Simulation summary

crystal	symmetry	case	theory	result
trigonal ZrVTe4	No. 164	superlattice period 1 + 1	r2SCAN+D3(BJ)	density 6.473 g/cm³; mean distance to the nearest neighbour 2.809 Å; lattice constant a 3.850 Å; lattice constant c 13.04 Å; mean distance from Zr to its 6 nearest neighbours 2.882 Å; mean distance from V to its 6 nearest neighbours 2.736 Å
orthorhombic Ta5V5Ru2	No. 47	superlattice period 1 + 1	r²SCAN	density 12.36 g/cm³; mean distance to the nearest neighbour 2.662 Å; lattice constant a 4.327 Å; lattice constant b 4.459 Å; lattice constant c 9.479 Å; mean distance from V to its 8 nearest neighbours 2.705 Å
tetragonal La2Pt2CuAuZn4	No. 115	superlattice period 1 + 1	r²SCAN	density 10.18 g/cm³; mean distance to the nearest neighbour 2.685 Å; lattice constant a 4.168 Å; mean distance from Au to its 4 nearest neighbours 2.542 Å; mean distance from Cu to its 4 nearest neighbours 2.542 Å
Ir2SnGe	P-6m2	3 + 3 superlattice	r²SCAN	density 13.36 g/cm³; mean distance to the nearest neighbour 2.614 Å; lattice constant a 3.838 Å; lattice constant c 16.82 Å; mean distance from Sn to its 6 nearest neighbours 2.658 Å; mean distance from Ge to its 6 nearest neighbours 2.588 Å